Q: What does DD-RSH-CAM give for K2NiF4-type Ca2GeO4 (I4/mmm)?
A: The absorption edge at α = 10 μm⁻¹ is 7.764 eV, the reflectance at 589 nm is 7.794 %, the RI at 589 nm is 1.775, the k (589 nm) is 0.000, the RI at 193 nm is 1.988 and the k (193 nm) is 0.000.

Q: What does HSE06 hybrid DFT give for intermetallic Sc<sub>2</sub>HfZr<sub>2</sub>Co<sub>2</sub> (P1) (-2% uniaxial strain along [100])?
A: The calculated electronic band gap is 0.00 eV.

Q: What does DSH give for PbGeTeO<sub>6</sub> (P-6c2)?
A: The calculated direct band gap is 4.916 eV.

Q: What does r2SCAN+D3(BJ) give for tungsten molybdenum sulfide (WMoS<sub>4</sub>) (Pmma)?
A: The relative energy taking the P-6m2 atomic ordering with 0% unlike-species pairs as zero is -2.490 meV atom⁻¹.

Q: What does BEEF-vdW give for NiAs-type SnPt (P6<sub>3</sub>/mmc) (+2.25% biaxial strain in the (11-20) plane, other dimensions held)?
A: The density of electronic states g(E) within roughly 0.2 eV on either side of the Fermi level is 0.470 states/eV per atom, the avg. Fermi velocity v<sub>F</sub> is 7.999 10⁵ m/s, the ΔE vs. the undeformed cell is 16.54 meV atom⁻¹ and the direction-averaged in-plane stress σ<sub>ip</sub> (positive for tension) is 5.189 GPa.

Q: What does PET-OMat-S (machine-learned potential) give for InAl3N3P (Cm)?
A: The K<sub>0</sub> is 100 GPa.

Task: estimate the GGA-PBEsol result for intermetallic FeGa<sub>2</sub>Al<sub>6</sub> (P-62m) (spins 120° spiral).
Answer: net spin moment 0.00 μB per atom

Task: estimate the OFR2 result for intermetallic Rh<sub>2</sub>Al<sub>3</sub> (Fddd) (remark: doubtful: it includes the strain energy of another functional's geometry).
Answer: energy per atom referenced to the I4/mmm structure 26.67 meV atom⁻¹